- Si(OEt)4 adsorbed on fluorinated rutile TiO2(110), with 5.2 terminal F and 5.2 bridging F per nm², not dissociated, surface concentration 0.87E14 cm-2: r2SCAN+rVV10 (remark: the surface is metastable, as it has a lower form; a bond of the surface opens) shortest bond from adsorbate O to surface Ti 2.19 Å, largest change in C-O bond length on adsorption 0.043 Å, largest change in Si-O bond length on adsorption 0.029 Å, largest change in C-H bond length on adsorption -0.010 Å